{"formula": "hexagonal MnNiGe", "sg": "P63/mmc", "case": "-3% biaxial strain in the (0001) plane, other dimensions held", "xc": "DFT-LDA", "density of states within about 0.2 eV of the Fermi energy [states/eV per atom]": 0.602, "spin polarisation in the vicinity of the Fermi level [%]": -10.03, "largest on-site spin moment [μ_B]": 2.333}